[DFT (PBE)] RbNaTeO3 (space group P63): volume = 20 Å^3/atom
[DFT (PBE)] TlNi2S3 (space group P-3m1): net spin moment = 0.0 μ_B/atom